Computed values

compound & system & theory & remark & result \\
\hline
bare Ru(0001) surface & F atom (bonded to 2 Ru of the surface) of reacted NF3 (split into N (on Ru) and 3 × F (on Ru)), surface concentration Γ = 0.99 nm⁻² & r²SCAN ΔSCF on r²SCAN+rVV10 geometries & not checked against measurements; other products may be lower & F 1s core-electron binding energy shift (ΔCEBE) relative to F bound to N in an isolated NF$_{3}$ molecule once the adsorbate-free substrate's work function is added -6.97 eV; initial-state part of BE(F 1s) + Φ(adsorbate-free surface) − BE(1s of N-bonded F in NF$_{3}$ gas) -2.83 eV; final-state relaxation contribution to the F 1s chemical shift from fluorine bonded to nitrogen in the free NF$_{3}$ molecule, vacuum-referenced by adding the adsorbate-free surface's work function -4.14 eV \\
amorphous SiO$_{2}$ with 4.1 × 10¹⁴ F atoms/cm² & etch step (*O)SiF3 + CF4(g) → *OCF3 + SiF4(g) (CF4 breaking the last Si-O back bond; once the site has reacted with 1 HF), at the silicon atom originally bound to fluorine at 1.56, 1.57 and 1.57 Å and to oxygen at 1.61 Å, with the 1.61 Å bond being cleaved, 1.45 nm² slab model & r²SCAN+rVV10 & one patch of a glass that a learned potential made; one site of one small amorphous model; the surface is metastable, as it has a lower form; charges from the smooth valence density & atoms-in-molecules charge on the reacting oxygen atom in the transition structure -1.58 e; atoms-in-molecules charge on the reacting silicon atom in the transition structure 3.30 e; atoms-in-molecules charge on the reacting carbon atom in the transition structure 2.66 e; atoms-in-molecules charge on the reacting fluorine atom in the transition structure -0.83 e \\
amorphous HfO$_{2}$ surface bearing 6.7 OH groups per nm² & reaction [C6H6N]* + Hf(MeCp)2Me2 → Me* + [C6H6N]Hf(MeCp)2Me (Hf(MeCp)2Me2 = dimethylbis(methylcyclopentadienyl)hafnium) at a full inhibitor layer of aniline (bound by aniline + OH* → C6H6N* + H2O; 4.2 per nm²), 1.19 nm² supercell, gas pressure 10 Pa & transition-state theory on HSE06-D3(BJ)//r²SCAN+rVV10 & not checked against measurements; one patch of a glass that a learned potential made; with estimated vibrations & activation energy from the local Arrhenius slope for gaseous product desorption at 250 °C 1.21 eV; log10 of the rate coefficient for desorption of the gaseous product in s⁻¹ at 250 °C 8.2 \\
amorphous InGaZnO$_{4}$ with a low mass density of 5.24 g cm⁻³ & Ga atom (bonded to 4 O; 3.94 Å from the defect) at an O vacancy holding one H (charge -1; as H on metal; the missing O was bonded to 2 In and 2 Zn; nearest metals In at 1.5 Å, In at 2.1 Å, Zn at 2.5 Å, Zn at 2.6 Å and Ga at 3.9 Å) & r²SCAN & such values missed their lab check; a learned potential made the glass; metals trap two of the electrons, and in HSE06 such forms are almost never as stable as charge +1 & NQCC C_Q for Ga-71 11.5 MHz; electric field gradient asymmetry parameter 0.05 \\
pyrrole adsorbed on bare Si(100), with buckled dimers (p(2×2)) & adsorbed without dissociation, 0.85/nm² & rev-vdW-DF2//r²SCAN+rVV10 & the same calculation in r2SCAN+rVV10 missed its lab check & adsorbate binding energy E$_{b}$ (more negative = stronger binding) -1.56 eV \\